* substrate-free graphene, one impact of a neutral 15 eV Ar atom, θi = 0°, aim point 0.1 Å off the centre of the largest gap between the top atoms, impact parameters 1.32 Å and 1.36 Å to two C atoms at the top, T = 0 K: r2SCAN molecular dynamics (remark: not checked against measurements; one trajectory, not a mean) number of the slab's bonds left broken 0.00